* substitutional C at the O site with added H near the interface between amorphous Al2O3 and bixbyite In2O3(001), in bixbyite In2O3, 2.5 Å from interface 1: r2SCAN (remark: one site in one model; one charge is only metastable; includes a wider rearrangement of the stack; the same calculation in HSE06 missed its lab check) transition level above valence band of bixbyite In2O3 (+1/0) 1.87 eV